formula & symmetry & theory & c$_{44}$ [GPa] & Poisson's ratio (Hill) & longitudinal acoustic velocity (polycrystalline average) [km s⁻¹] & S-wave velocity of the polycrystalline material [km s⁻¹] & θ$_{D}$^el [K] \\
\hline
Mg$_{4}$SnSiO$_{8}$ & P3m1, No. 156 & MACE-MPA-0 (machine-learned potential) & 36.79 & 0.389 & 5.821 & 2.480 & 367.1 \\